{"formula": "tetragonal Ba4MgIn", "sg": "P4/mmm", "case": "(110) slab, 9.0 Å slab", "xc": "hybrid DFT (HSE06)", "work function [eV]": 2.60}
{"formula": "Hf2Pt3S7Se3", "sg": "Cm", "case": "sheet, 1 layer", "xc": "rVV10", "cleavage energy Ecl [J m⁻²]": 0.39}
{"formula": "monoclinic LaCoC", "sg": "P2_1/c", "case": "(010) slab, 9.4 Å slab", "xc": "DFT (LDA)", "work function [eV]": 2.81}
{"formula": "triclinic Ba2HgPSb", "sg": "P-1", "case": "neutral Vac(P) center, 30 atoms per supercell, pure elements as reference", "xc": "r²SCAN+D4", "formation energy E_f [eV]": 1.75}
{"formula": "orthorhombic Pb4Ti2ZrSnO12", "sg": "Fmm2", "xc": "DFT (LDA)", "effective mass of electrons [mₑ]": 0.31}
{"formula": "tetragonal Ga6PAs5", "sg": "P-4m2", "case": "neutral Vac(Ga) center (site 3 of 3), 24 atoms per supercell, pure elements as reference", "xc": "SCAN", "remark": "doubtful: it includes the strain energy of another functional's geometry", "formation energy E_f [eV]": 3.98}
{"formula": "hexagonal Mg2PtSn", "sg": "P6_3/mmc", "xc": "DFT (r2SCAN)", "unit-cell parameter a [Å]": 4.613, "unit-cell parameter c [Å]": 8.458, "crystallographic density Dx [g/cm^3]": 7.723, "average nearest-neighbor distance [Å]": 2.712, "minimum distance between any two atoms [Å]": 2.663}
{"formula": "PtPd4Ni4", "sg": "I4/mmm", "xc": "PET-OMat-S (machine-learned potential)", "lowest optical-branch frequency at the BZ center (negative for an imaginary mode) [cm⁻¹]": 93.56}
{"formula": "BaCu2Te2", "sg": "Pnma", "xc": "DFT (LDA)", "remark": "doubtful: it includes the strain energy of another functional's geometry", "heat of formation [eV atom⁻¹]": -0.74}
{"formula": "monoclinic ordered In0.375Ga0.5Al0.125Sb", "sg": "Pm", "case": "neutral In(i) center, 32 atoms per supercell, pure elements as reference", "xc": "hybrid DFT (HSE06)", "remark": "doubtful: it includes the strain energy of another functional's geometry", "formation energy E_f [eV]": 2.65}
{"formula": "rhombohedral Ba3UAgS6", "sg": "R-3c", "xc": "DSH", "remark": "doubtful: the k-points may have missed a band edge, or a crossing of bands", "calculated largest eigenvalue gap in the neighborhood of the Fermi level [eV]": 3.490, "calculated E_gap (HOMO-LUMO) [eV]": 3.490}
{"formula": "orthorhombic Os3O6BrCl5", "sg": "Fmm2", "xc": "vdW-DF-cx", "remark": "doubtful: it includes the strain energy of another functional's geometry", "ΔE_mix vs. I4/mmm OsO2Cl2 and I4/mmm OsO2Br2 [meV atom⁻¹]": -0.009}